rev-vdW-DF2 run on clean Si(111)-2×2 with adatoms, band of the rock of SiH3 bonded to Si (2 modes per cell) at the reacting site after the step SiH4(g) → SiH3* + H* (at an adatom and the nearest rest atom (bare Si and bare Si)), 1.5 nm² supercell (remark: the product may have lower forms) finished: harmonic wavenumber (intensity-weighted mean) = 501 cm-1